Simulation summary

compound; symmetry; system; functional; remark; result
monoclinic LiNb13O33; C2/m, #12; +0.75% shear deformation between [100] and [010]; r2SCAN+D3(BJ); doubtful: the cells may differ in a second way, such as a distortion that only some of them made, so their differences needn't come from the stated change; mean electron effective mass 0.88 electron masses
orthorhombic PdSn2Sr; Pnma, #62; -; DFT-r2SCAN; doubtful; density of states within about 0.4 eV of the Fermi level 0.372 states/eV per atom
monoclinic Si2Ta; C2/m, #12; -; DFT-r2SCAN; -; density of states within about 0.2 eV of the Fermi level 0.527 states/eV per atom
tetragonal Ag2CaGe2; I4/mmm, #139; (001)-plane biaxial strain: +4.5%, cell clamped out of plane; AM05; -; density of states within about 0.2 eV of the Fermi level 0.319 states/eV per atom
cubic NV4; Pm-3m, #221; -; DFT-PBEsol; -; density of states within about 0.2 eV of the Fermi level 1.238 states/eV per atom
gamma-MnS; -; P = 1.5 GPa; DFT-PBEsol; not the ground state; orbital moment of the most magnetic element 0.006 μB
Pr2PdZnO6; R-3; -; MACE-MPA-0 (machine-learned potential); -; volume 12.6 Å³ per atom
CuC2N3; Pnma; -; GAM; -; calculated band gap 2.92 eV
orthorhombic IrMo3Ta4; Pmmm, #47; (001)-plane biaxial strain: +2.4%, cell clamped out of plane; DFT-PBEsol; -; "density of states within about 0.2 eV of the Fermi level 0.582 states/eV per atom; energy relative to the unstrained cell 31.78 meV/atom; mean in-plane stress, positive in tension 12.32 GPa"
orthorhombic Ge4Si5Sn; Imm2, #44; P = 4 GPa; DFT-r2SCAN; -; calculated smallest direct gap 0.159 eV
orthorhombic CaIrLaPt; Amm2, #38; -; DFT-PBEsol; -; formation energy -0.69 eV per atom
monoclinic As3BiSb2Sc6; C2/m, #12; -; DFT-PBEsol; -; formation energy -1.14 eV per atom